First-principles data

crystal, space group, case, functional, remark, result
In3Ga3S2Se4, Cm, -, PBE+D3(BJ), -, mean electron mass 0.11 m_e
Y4Sb2S3, P-6m2, -, r2SCAN meta-GGA, -, highest zone-centre vibration of the computed cell 346.2 cm⁻¹
Sn3C2Ge(11-20) surface, P3m1, 3.8 Å thick, r2SCAN meta-GGA, -, ionization energy 4.9 eV
CdZn(11-20) surface, P-6m2, 7.3 Å thick, PW91, -, work function 4.1 eV
Sn3Ge3P7N, P-6, -, revPBE, -, density of states within about 0.4 eV of the Fermi level 0.087 states/eV per atom
TaWCo4, P-6m2, "point defect Fe_Co (site 3 of 3), doped with 12.5% iron", DFT (PBEsol), -, lattice constant a 4.666 Å; lattice constant c 7.587 Å; mean distance from the doped site to its 6 nearest neighbours 2.328 Å; change in volume per atom 0.302 %
Li16Nb2N8O, R-3, "point defect Pb_Li (next to 5 Li and 4 N), 1-in-16 replacement", DFT (PBEsol), "doubtful: the moment doesn't fit the electron count, so bands are partly filled on this k-mesh", net spin moment of the cell 0.625 μB; largest spin moment on one atom 0.182 μB
Ta5In3, Im-3m, -, DFT (PBE), doubtful: it includes the strain energy of another functional's geometry, energy of formation 0.4 eV/atom